Computed values

- Ru(10-10) surface carrying 13.1 adsorbed oxygen atoms per nm², with no termination before adsorption, removal of one surface atom as RuO3(g), simulation cell with a 0.92 nm² cross-section parallel to the surface: RPBE//r2SCAN+rVV10 (remark: not checked against measurements; an upper bound; r2SCAN+rVV10's magnetism here may be an artefact) E_rem, lowest value among the sites found, any ligands sourced from the surface 3.66 eV
- gas-phase reaction Ti(tBu)Cl3 → TiCl3 + tBu: CCSD(T)//PBE0-D3(BJ) bond dissociation enthalpy, ΔH_298 212.5 kJ mol⁻¹
- the aqueous cleavage of the Si-N bond of Si(NHSiH3)2(NH2)-NH2 (a cluster model of silicon nitride) by HF2⁻, 3 further explicit waters, etchant at 1 mol/L, an alternative to the lowest path found, associative path: ωB97M-V/C-PCM//B3LYP-D4 (remark: this method missed its lab check; ωB97M-V's Si-N barriers are far below those from measured etch rates) maximum Gibbs energy rise from the reactants or any minimum to a later transition state at 25 °C 55.2 kJ mol⁻¹
- gaseous Si(OH)(OEt)3, name: triethoxy(hydroxy)silane: binary-encounter-Bethe (BEB) theory on Hartree-Fock orbitals with an ωB97M-V threshold (remark: not checked against measurements) total ionisation cross section σ_ion for 12 eV electrons 0.168 Å², total ionisation cross section σ_ion for 15 eV electrons 1.46 Å², total ionisation cross section σ_ion for 20 eV electrons 5.99 Å², total ionisation cross section σ_ion for 30 eV electrons 13.9 Å², total ionisation cross section σ_ion for 50 eV electrons 21.3 Å², total ionisation cross section σ_ion for 70 eV electrons 23.5 Å²
- hexagonal wurtzite GaN having Mg on 6.25% of its cation sites and compensating vacancies on 2.08% of its N sites, fully relaxed, single Ga45Mg3N47 SQS, single domain: HSE06 (remark: the same calculation in r2SCAN+rVV10 missed its lab check) piezo coefficient d33 3.1 pm/V, piezo coefficient d31 -1.6 pm/V, piezo coefficient d15 -3.3 pm/V, d33,f with in-plane substrate clamping, along c 2.29 pm/V
- rhombohedral YOF in R-3m, C on F's site: r²SCAN net atomic charge of C from Bader analysis, defect charge state +5 2.29 e, net atomic charge of C from Bader analysis, defect charge state +3 1.04 e, net atomic charge of C from Bader analysis, defect charge state +1 -0.18 e, net atomic charge of C from Bader analysis, defect charge state -1 -1.28 e, net atomic charge of C from Bader analysis, defect charge state -2 -1.72 e, net atomic charge of C from Bader analysis, defect charge state -3 -2.10 e
- the reaction CH3CH2CHC* → CH3CHCHC* + H* on Rh(111): RPBE//rev-vdW-DF2 barrier height from the adsorbed reactant to the transition state 0.90 eV
- gaseous Pt(C2H5)Cl(CO)2: ωB97X-D3(BJ) total dipole moment 3.78 D
- In2O3 with an amorphous structure, In atom (neighbours O at 2.07, 2.12, 2.17, 2.19 and 2.20 Å; nearest metal In at 3.19 Å; 3.43 Å from the defect) at an O vacancy (charge +1; the missing O was bonded to 4 In; nearest metals In at 2.0 Å, In at 2.2 Å, In at 2.3 Å, In at 2.7 Å and In at 3.4 Å): LAK on r2SCAN geometries (remark: a learned potential made the glass; it may ionize in a larger cell; this form is never the stable one in HSE06) local s spin magnetization inside the PAW sphere 0.004 electrons, spin-up minus spin-down p occupancy of the atom's PAW sphere 0.000 electrons, on-site d spin population (PAW sphere) 0.000 electrons
- gas-phase dissociation ZnEt(OMe) → ZnEt + OCH3: r2SCAN-D4//ωB97X-D3(BJ) (remark: not checked against measurements) 0 K bond dissociation energy 3.44 eV
- amorphous In-Ga-Zn oxide (In:Ga:Zn = 1:3:2), O atom (bonded to 1 Ga and 2 Zn; 3.33 Å from the defect) at an O vacancy (charge +2; the missing O was bonded to 3 Ga; nearest metals Ga at 1.7 Å, Ga at 1.9 Å, Zn at 3.1 Å, Zn at 3.3 Å and Ga at 3.4 Å): r²SCAN (remark: not checked against measurements; a learned potential made the glass; includes a lasting rearrangement of the glass; without the cell's charged background, about 0.2 eV higher per unit of positive charge; with the core hole its sign may differ) initial-state contribution to the O 1s binding energy shift from the average over O atoms in the defect-free film -0.14 eV, initial-state O 1s core-level shift (CLS) from the same atom's binding energy in the pristine structure -0.15 eV
- splitting of SiF3N(CH3)2* into N(CH3)2* and SiF3* on the NbSi2(10-12) surface with silicon as the outermost layer: harmonic transition-state theory on RPBE//rev-vdW-DF2 (remark: DFT didn't follow the whole path) log10 of the reverse rate coefficient in s⁻¹ per surface site at 300 °C, for unit coverages of the reacting species 0.6, log10 of the reactive uptake coefficient per gas-surface collision at T = 300 °C -16.1
- diamond-cubic germanium in Fd-3m, pair made of a P substitutional and a Si substitutional, using measured cell parameters, net charge +1: r²SCAN (remark: such values missed their lab check; one k-point can split like atoms by about 0.3 eV) initial-state ΔEB(Ge 2p) w.r.t. perfect crystal (avg. of 3 atoms at r = 3.0 Å from defect center, lower-valued of 2 site types at this r) 0.22 eV, mean Ge 2p BE shift vs. defect-free bulk in the initial-state approximation (3 atoms 3.0 Å from the defect centre, higher-valued of 2 groups at this distance) 0.67 eV, initial-state ΔEB(Ge 2p) w.r.t. perfect crystal (avg. of 2 atoms at r = 4.2 Å from defect center, lower-valued of 2 site types at this r) 0.18 eV, mean Ge 2p BE shift vs. defect-free bulk in the initial-state approximation (6 atoms 4.2 Å from the defect centre, higher-valued of 2 groups at this distance) 0.24 eV, ΔEB(Ge 2p) relative to the perfect crystal (initial state, mean of 3 atoms 5.0 Å from the defect centre) 0.26 eV
- the gas-phase reaction Cu(hfac)(OH2) → Cu(hfac) + H2O, hfac: hexafluoroacetylacetonato: CCSD(T)//PBE0-D3(BJ) bond dissociation enthalpy, ΔH_298 85.7 kJ mol⁻¹
- amorphous Al2O3 film surface with an areal OH density of 7.2/nm², reaction O-H* + Ru(EtCp)2 → O-Ru(EtCp)* + EtCpH (Ru(EtCp)2 = bis(ethylcyclopentadienyl)ruthenium) at a full inhibitor layer of ethanol (bound by EtOH + OH* → C2H5O* + H2O; 5.4 per nm²), less one molecule per cell,, 1.11 nm² periodic slab, gas held at 10 Pa: transition-state theory on optB88-vdW//r2SCAN+rVV10 (remark: not checked against measurements; no saddle was found; one patch of a glass that a learned potential made; the products lie above the transition state; the slab has a lower form; with estimated vibrations) log10 of the site-normalized net reaction rate in s⁻¹ at 150 °C, with competing channels neglected -18.6, log10 of the site-normalized net reaction rate in s⁻¹ at 250 °C, with competing channels neglected -15.5, log10 of the site-normalized net reaction rate in s⁻¹ at 350 °C, with competing channels neglected -13.4
- BH2OH_ads on tungsten (110): RPBE//rev-vdW-DF2 (remark: the same calculation in rev-vdW-DF2 missed its lab check on binding energies) harmonic-oscillator adsorption free energy at 10 Pa, 200 °C -0.36 eV, harmonic-oscillator adsorption free energy at 10 Pa, 300 °C -0.09 eV, harmonic-oscillator adsorption free energy at 10 Pa, 400 °C 0.18 eV
- holes self-trapped as a peroxide in the +2 charge state in amorphous indium gallium oxide (In:Ga atomic ratio 2:1): r²SCAN (remark: a learned potential made the glass; not checked against measurements, and a related check on crystals missed) (+2/0) transition level standard deviation over sites at the upper edge of the valence band 0.14 eV, VBM-referenced (+2/0) transition level standard deviation over sites at the upper edge of the valence band 0.09 eV
- SiH adsorbed on Mo(110) precovered with 10.7 F per nm², 1.12 nm² cell: rev-vdW-DF2 (remark: the layer rearranges into a higher form than its reference, and a lower one may exist; the layer has a lower arrangement that the search missed) adsorbate net charge from Bader charge analysis -0.21 e, ΔWF on adsorption 0.28 eV, maximum harmonic vibrational wavenumber of the adsorbate 2114 cm-1
- sulfur–molybdenum neutral-atom pair in isolation, in the lowest electronic state located: scalar-relativistic r2SCAN E_HOMO at R = 1.8 Å -3.87 eV, E_HOMO at R = 2 Å -4.29 eV
- a-SiO2 with 4.1 surface OH sites per nm², etch step (*O)SiCl3 + HF(g) → *OH + SiCl3F(g) (HF breaking the last Si-O back bond; once the site has reacted with 2 HCl), at the silicon atom that originally has one 1.61 Å Si-O bond and 2.01, 2.03 and 2.04 Å Si-Cl bonds, losing the 1.61 Å bond, 1.45 nm² per cell: RPBE//r2SCAN+rVV10 (remark: r2SCAN+rVV10 missed its lab check on barriers; one patch of a glass that a learned potential made; one site of one small amorphous model; the surface is metastable, as it has a lower form) activation barrier relative to the adsorbed reactants 1.61 eV, relative TS energy (separated reactants = 0) 1.31 eV, Ea,rev (from adsorbed products) 1.68 eV
- amorphous ternary oxide containing indium and zinc in a mole ratio of 5 to 1, O atom (bonded to 3 In at 2.06 to 2.26 Å), non-defective cell, melt-quench realization 1: HSE06 on r2SCAN geometries (remark: such values missed their lab check; a learned potential made the glass) NQCC C_Q for ¹⁷O 3.55 MHz
- SiC (silicon carbide) in P63mc, nitrogen substituting for carbon at a (0001) quadruple Shockley-type stacking fault, (4,4) in Zhdanov notation,, polytype 4H, Zhdanov indices listed towards the silicon face, defect charge +1, with respect to its bulk h site on whichever side of the polar fault is lower in energy: r2SCAN (VASP) (remark: not checked against measurements; uncertain by about 0.01 eV from the potential step across the fault) segregation energy in a hexagonally stacked layer 0.9 Å from the fault centre towards the cation face 0.125 eV, relative energy of the site in a cubic-stacked layer 1.6 Å from the fault centre towards the anion-terminated face 0.174 eV, site energy ΔE in a cubic stacking environment, 3.5 Å from the centre of the planar defect towards the cation-terminated face 0.162 eV, relative energy of the site in a cubic-stacked layer 4.1 Å from the fault centre towards the anion-terminated face 0.091 eV, site energy ΔE in a cubic stacking environment, 13.5 Å from the centre of the planar defect towards the cation-terminated face 0.308 eV
- (0001)-oriented β-Si3N4 with 6.0 NH2 and 6.0 NH surface species per nm², band of the scissor of NH2 bonded to Si (one mode per cell) at the reacting site before the step N-H* + SiH2I2 → N-SiH2I* + HI, cell covering 1.5 square nanometres: rev-vdW-DF2 (remark: not checked against measurements) out-of-plane IR intensity per cell 28 km/mol
- one Al atom on a perfect, vacancy-free 1T-HfSe2 ML sheet (freestanding): RPBE on r2SCAN+rVV10 geometries (remark: not checked against measurements; may not be converged) penetration barrier through the sheet from the landing site 2.52 eV
- O-vacancy defect near the interface of an amorphous HfO2 film on amorphous InGaZnO4, 6.3 Å into the amorphous InGaZnO4 from interface 1, total charge +2, reaction: H in the O vacancy + H on a nearby anion → the vacancy + H2: HISS (remark: one path at one site in one model; the end was held apart, and is no minimum; the H2 is bound to the site; a doubtful saddle; no saddle lies above both ends; not checked against measurements) back-reaction barrier, Eb,rev 0.00 eV
- InMe3 adsorbed on bare monoclinic ZrO2(-111), associative (non-dissociative) adsorption at 0.75 nm⁻²: RPA+rSE@PBEsol//r2SCAN+rVV10 (remark: not checked against measurements) electronic adsorption energy ΔE_ads, exothermic negative -1.47 eV
- the aqueous cleavage of the Si-O bond of SiH2(OH)-OSiH3 (a cluster model of hydrogen silsesquioxane) by HF, 3 further explicit waters, etchant at 1 mol/L, associative path: PBE0-D3(BJ)/SMD//B3LYP-D4 (remark: this method missed its lab check) maximum Gibbs energy rise from the reactants or any minimum to a later transition state at 25 °C 44.1 kJ mol⁻¹, lg(k/s⁻¹) per bond from Eyring theory at 25 °C and c(etchant) = 1 mol/L 5.1
- (Ti, C)-codoped rock-salt Al0.67Sc0.33N with 2.08% of the cations replaced by Ti and 2.08% of the anions by C, zero stress, one Al31Sc16TiCN47 special quasirandom structure (SQS): HSE06 on r2SCAN+rVV10 geometries (remark: not checked against measurements) valence-band-edge shift from the wurtzite phase, referenced to the anions 0.76 eV, conduction band edge position relative to the wurtzite conduction band edge, aligned at the anions -1.11 eV
- nickel–gallium neutral-atom pair in isolation, vs. Ecm, classical scattering on the repulsive part of V(r), lowest state found: scalar-relativistic r2SCAN (remark: not checked against measurements) diffusion cross section at 100 eV 3.53 Å², diffusion cross section at 300 eV 2.23 Å², diffusion cross section at 1000 eV 1.19 Å², diffusion cross section at 3000 eV 0.602 Å²
- Pt bulk crystal in Fm-3m, etch reaction Pt(s) + 2 HCl(g) + 2 NH3(g) → PtCl2(NH3)2(g) + H2(g): r2SCAN+rVV10 energy change of the overall reaction per etched atom -0.77 eV
- aqueous conversion of [Ti(SO3)(OH)2(H2O)2] (distorted octahedral, singlet, ligand bound by 2 O) to [Ti(SO3)(OH)2(H2O)] (trigonal bipyramidal, singlet, ligand bound by 2 O), balanced by liquid water; ligand, in any protonation state: sulfite: r2SCAN-D4/SMD//B3LYP-D4 with no outer waters (remark: not checked against measurements) Gibbs energy change under standard-state conditions at 25 °C 12.2 kJ mol⁻¹
- CH3CH(CH)CH3 adsorbed on Al/Co-terminated CoAl(110): rev-vdW-DF2 (remark: this method missed its lab check; some starts fell apart, so it may be short-lived) E_f (vs. CH4(g), H2(g)) 2.24 eV